DFT results

According to r²SCAN, hexagonal GaAgSc (P6_3/mmc) has a unit-cell edge length a of 4.454 Å and a c lattice constant of 6.434 Å. According to HSE, the (11-20) facet of trigonal ordered Cd0.75Zn0.25S0.5Te0.5 (P3m1) (6.4 Å thick layer) has a CBM depth below vacuum of 3.5 eV. At the Stillinger-Weber (force field) level, Cd4Zn6Se3STe6 (Cm) shows a modulus of rigidity (Hill average) of 24.64 GPa, an E_VRH of 64.49 GPa, a highest zone-center phonon frequency of the computed cell of 381.8 cm-1, an energy relative to the composition-weighted average of Cd2Zn3S2Te3 and Cd2Zn3Se2Te3 in their R3m forms of 2.853 meV atom⁻¹, a Poisson's ratio (Hill) of 0.309 and a polycrystalline longitudinal sound velocity of 3.976 km/s. According to PET-MAD-S 1.6 (machine-learned potential), Al on the Ge site in monoclinic Au3BaGe (C2/m) (1/6 substitution) has a ΔE_sub of -0.4 eV. At the r2SCAN+D3(BJ) level, an isolated sheet of monoclinic RhPoAt (C2/m) (1-layer) shows a valence band maximum below the vacuum level of 4.8 eV. At the PBEsol+D3(BJ) level, Sb on the Si site in orthorhombic ordered Si0.5Ge0.5O2 (Cmmm) (1/4 substitution) (remark: doubtful: it includes the strain energy of another functional's geometry) shows a ΔE_sub of 6.6 eV. According to BEEF-vdW, Pt on the Ag site in monoclinic ZnAg4 (C2/m) (1/24 substitution) has an average DOS within approximately ±0.4 eV of the Fermi level of 0.274 states/eV per atom. According to SCAN+rVV10, Hf substituting for Y in CaYIn6 (P4/mmm) (1 in 4) (remark: doubtful: it includes the strain energy of another functional's geometry) has a ΔE_sub of 1.7 eV. At the PET-OMAD-S (machine-learned potential) level, the (110) facet of orthorhombic Pd3Te2 (Cmcm) (3.7 Å thick layer) shows a surface energy σ of 0.9 J/m^2. According to GGA-PBEsol, Al on the Co site in monoclinic CoNb2Si2 (C2/m) (1/6 substitution) has a ΔE_sub of 1.4 eV. According to HSE, Cu2TeSe3 (Cc) has a theoretical bandgap energy of 1.4 eV. At the r2SCAN+D3(BJ) level, an isolated sheet of monoclinic HBiSe2O6 (Cc) (2-layer-thick film) shows a directional harmonic mean hole mass ⟨1/mh*⟩⁻¹ of 2.105 m_0. At the GGA-PBEsol level, theta-tantalum(III) nitride (P-6m2) shows an average DOS within approximately ±0.4 eV of the Fermi level of 0.063 states/eV per atom. According to r²SCAN, Ni5PdAgBi (Amm2) has a mean separation ⟨d⟩ between nickel and its 12 closest neighbors of 2.671 Å. According to HSEsol, the (010) facet of orthorhombic ordered W0.2Mo0.8Ge2 (Fmmm) (8.2 Å thick layer) has a theoretical bandgap energy of 0.0 eV. According to GGA-PBEsol, hexagonal GaFeU (P-62m) has an E_form of -0.2 eV per atom. According to r2SCAN+D4, the (100) facet of orthorhombic silver thioaluminate (Pna2_1) (13.2 Å thick layer) has a valence band maximum below the vacuum level of 6.2 eV. According to r²SCAN, tetragonal ordered Sn0.25Si0.75O2 (P-4m2) has an atomic volume of 19 Å³/atom. According to BLYP, the (10-11) facet of hexagonal Sn3Pd3Mg2 (P6_3/mcm) (10.9 Å thick layer) (remark: doubtful: it includes the strain energy of another functional's geometry) has a surface energy σ of 0.3 J/m^2. According to HSE, TaRh2Ga (P4/mmm) has an average DOS within approximately ±0.4 eV of the Fermi level of 0.385 states/eV per atom. At the HISS level, the (110) surface of Tl2Cu2GeTe4 (Fmm2) (4.1 Å film) shows a CBM depth below vacuum of 4.3 eV. At the WC level, the (110) facet of tetragonal NiZrHf2 (P4/mmm) (8.9 Å thick layer) shows a work function Φ of 3.3 eV. According to HSE12s, tetragonal AuTa (P4/mmm) has a theoretical bandgap energy of 0.0 eV. At the r²SCAN level, the (10-10) facet of trigonal palladium(II) hexafluoropalladate(IV) (P321) (6.3 Å thick layer) shows a mean nearest-neighbor separation of 1.920 Å, a slab thickness between the outermost nuclei of 4.220 Å and a minimum distance between any two atoms of 1.851 Å.